At the LDA level, RhGa2O6 (Pnnm) (remark: doubtful: it includes the strain energy of another functional's geometry) shows a formation energy per atom of -1.58 eV per atom.
At the LDA level, Lu2TeS (R3m) shows a formation energy per atom of -1.69 eV per atom.
According to vdW-DF2, RbNaIrF6 (P312) has a formation energy per atom of -2.40 eV per atom.
At the AM05 level, TlRb2Cl5 (I4mm) shows a formation energy per atom of -1.31 eV per atom.
At the PET-OMat-S (machine-learned potential) level, HfAu2Se3 (C2/m) shows a formation energy per atom of -0.59 eV per atom.
According to SevenNet-l3i5+D3(BJ) (machine-learned potential), lanthanum yttrium oxide (R3) has a formation energy per atom of -3.53 eV per atom.
At the PET-OMat-S (machine-learned potential) level, Al3BN4 (Imm2) shows a formation energy per atom of -1.05 eV per atom.
According to RPA@r2SCAN, calcium disulfide (C2/c) has a formation energy per atom of -1.64 eV per atom.
According to r2SCAN, Cr2Br7Cl (Cm) (remark: doubtful: it includes the strain energy of another functional's geometry) has a formation energy per atom of -0.95 eV per atom.
According to MACE-MPA-0 (machine-learned potential), LiZrRhSn (F-43m) has a formation energy per atom of -0.76 eV per atom.
At the MACE-MPA-0 (machine-learned potential) level, Al6IrNiPt2 (P3m1) shows a formation energy per atom of -0.85 eV per atom.
According to MACE-MPA-0 (machine-learned potential), MgEuSb (I4/mmm) has a formation energy per atom of -0.74 eV per atom.
According to LDA, In2Ga2Bi2AsSb (C2) (remark: doubtful: it includes the strain energy of another functional's geometry) has a formation energy per atom of -0.04 eV per atom.
At the r2SCAN level, GaIn3As4 (R-3m) shows a formation energy per atom of -0.12 eV per atom.
According to PBEsol, Al4NAsSb2 (P3m1) has a formation energy per atom of -0.11 eV per atom.
At the PBEsol level, Tl2Ca6O (Fm-3m) shows a formation energy per atom of -0.91 eV per atom.
At the LDA level, PtSr2O4 (Cmmm) (remark: doubtful: it includes the strain energy of another functional's geometry) shows a formation energy per atom of -2.18 eV per atom.
At the r2SCAN level, Pb5Se4Te (I4/mmm) shows a formation energy per atom of -0.63 eV per atom.
According to PBEsol, Hf2Co (I4/mcm) has a formation energy per atom of -0.33 eV per atom.
According to rev-vdW-DF2, MoTa4Se10 (R3m) (remark: doubtful: it includes the strain energy of another functional's geometry) has a formation energy per atom of -0.78 eV per atom.
At the MS2 level, CdSr2O3 (I4/mmm) (remark: doubtful: it includes the strain energy of another functional's geometry) shows a formation energy per atom of -2.17 eV per atom.
According to r2SCAN, MgZrCoIn (F-43m) has a formation energy per atom of -0.13 eV per atom.
At the r2SCAN+rVV10 level, Sc2Si4O11 (P-1) (remark: doubtful: it includes the strain energy of another functional's geometry) shows a formation energy per atom of -3.19 eV per atom.
According to optPBE-vdW, Fe3Zn (Immm) has a formation energy per atom of 0.05 eV per atom.
At the r2SCAN level, Sn7S5Se2 (C2/m) shows a formation energy per atom of -0.41 eV per atom.
According to r2SCAN, Zn2Ni4IrCoC2 (I4/mmm) has a formation energy per atom of -0.02 eV per atom.
At the r2SCAN level, VNi4Si5 (P3m1) shows a formation energy per atom of -0.32 eV per atom.
At the rMS-RPBEl level, Ge5CdSe4Te2 (Pmm2) (remark: doubtful: it includes the strain energy of another functional's geometry) shows a formation energy per atom of 0.04 eV per atom.
According to SevenNet-l3i5 (machine-learned potential), Sn4CuAg4Au (Pm) has a formation energy per atom of 0.02 eV per atom.
At the PBEsol+D3(BJ) level, BiCu2LaO2Se2 (Cmm2) (remark: doubtful: it includes the strain energy of another functional's geometry) shows a formation energy per atom of -1.39 eV per atom.
At the r2SCAN level, MoRe4Ta2 (C2/m) shows a formation energy per atom of -0.14 eV per atom.
According to HSE06, RuIrCo4 (C2/m) (remark: doubtful: it includes the strain energy of another functional's geometry) has a formation energy per atom of 0.24 eV per atom.